Computed values

According to transition-state theory on optB88-vdW//r²SCAN+rVV10 (no better than guessing on published processes), the initial uptake of (cyclopentadienyl)tris(dimethylamido)hafnium after the inhibitor thiophene (100 Pa; a full layer wherever it stays) on bare tungsten(110) versus amorphous SiO2, OH coverage 4.1 nm⁻² (at 10 Pa precursor) (remark: r2SCAN+rVV10 missed its lab check on sticking probabilities; first steps on ideal surfaces, not a film's selectivity; one patch of a glass that a learned potential made; the slab has a lower form; this approach missed its lab check on selectivity; uptake on W(110) is rough) has a log10 of the uptake rate on W(110) over that on SiO2 (150 °C) of -10.4, a log10 of the uptake rate on W(110) over that on SiO2 (250 °C) of -10.6 and a log10 of the uptake rate on W(110) over that on SiO2 (350 °C) of -10.6.